DFT results

## Bi2 S1 Sb2 Se1 Te4 (Cm, No. 8), +1% uniaxial strain along [001]
HSE06+D3(BJ) results
calculated bandgap: 0.77 eV

## Br4 Ca1 Pb3 Te2 (Pm, No. 6)
r2SCAN+rVV10 results
calculated density: 5.983 g cm⁻³
avg. NN distance r_NN: 3.014 Å
lattice parameter along the a axis: 7.783 Å
b: 4.467 Å
c lattice constant: 10.21 Å
conventional unit-cell parameter β: 104.9 deg

## F2 La2 O6 Se1 Te1 (P1, No. 1)
SG4 results
hole conductivity effective mass (directional harmonic mean): 2.359 m0

## Hg4 Se5 Sn1 (I-4, No. 82), on the lattice of SnCd4Se5
B3LYP results
calculated bandgap: 1.46 eV

## Ag1 La2 Pt1 (P4/mmm, No. 123)
DFT (PBEsol) results
average DOS within approximately ±0.2 eV of the Fermi level: 0.985 states/eV per atom
Fermi velocity averaged over the Fermi surface: 4.196 10⁵ m/s
Voigt–Reuss–Hill shear modulus: 12.53 GPa
Hill Young's modulus E_H: 35.56 GPa
elastic stiffness constant C11: 89.83 GPa
elastic stiffness constant C12: 68.60 GPa

## Al4 As1 P3 (P-4m2, No. 115), -1.6% uniaxial strain along [100]
GFN1-xTB (tight binding) results
strain energy E_s: 1.707 meV per atom
stress along the uniaxial loading direction (positive for tension): -1.616 GPa

## Co2CuAl2 (Cm)
HISS results
average DOS within approximately ±0.4 eV of the Fermi level: 0.232 states/eV per atom
near-E_F spin polarization: -1.71 %
largest local magnetic moment (spin contribution): 1.920 Bohr magnetons

## Cd2 Hg2 S2 Se1 Te1 (Pm, No. 6)
r2SCAN meta-GGA results
lattice parameter along the a axis: 7.081 Å
b: 4.342 Å
c lattice constant: 7.492 Å
calculated density: 6.464 g cm⁻³
avg. NN distance r_NN: 2.610 Å
conventional unit-cell parameter β: 90.08 deg